Q: What does SG4 give for NaLi$_{2}$TaSSe$_{3}$ (Cm, #8) (remark: doubtful: it includes the strain energy of another functional's geometry)?
A: The formation enthalpy is -1.0 eV/atom.

Task: estimate the DFT (r2SCAN) result for Al$_{4}$SbN$_{3}$ (P2$_{1}$, #4).
Answer: formation enthalpy -0.9 eV/atom